Calculated properties

Experimentally, unstrained BeO (P63mc) has a band gap of 10.6 eV. According to WC, zinc-blende BeO (+3% biaxial strain parallel to (001)) has a computed band gap of 6.2 eV.
According to HSE, AsNiTi [P63/mmc] has a computed band gap of 0.0 eV.